First-principles data

According to r2SCAN+U, CsBe2UCl8 in R-3, rhombohedral has a local magnetic moment on U of 2.73 Bohr magnetons.

According to r2SCAN, MgIrF$_{6}$ in R$\bar{3}$ has a local magnetic moment on Ir of 0.52 Bohr magnetons and a local magnetic moment on F of 0.04 Bohr magnetons.

According to r2SCAN, Mo$_{2}$Ni$_{3}$Pt$_{3}$ in Immm has a local magnetic moment on Mo of 0.03 Bohr magnetons.

At the r2SCAN level, MgNiIr2 in C2/m shows a local magnetic moment on Ni of 0.73 Bohr magnetons and a local magnetic moment on Ir of 0.20 Bohr magnetons.

According to r2SCAN, Sr$_{2}$CaRuO$_{6}$ in P2$_{1}$/c has a local magnetic moment on Ru of 1.09 Bohr magnetons.

At the r2SCAN+rVV10 level, K4LiPa3Te8 in R-3m shows a local magnetic moment on Pa of 1.22 Bohr magnetons.

At the r2SCAN level, Ba$_{2}$Ca$_{6}$Ir in Fm$\bar{3}$m shows a local magnetic moment on Ba of 0.11 Bohr magnetons and a local magnetic moment on Ir of 0.05 Bohr magnetons.

According to r2SCAN+U+rVV10, KNa2MnCl6 in P1 has a local magnetic moment on Mn of 3.80 Bohr magnetons.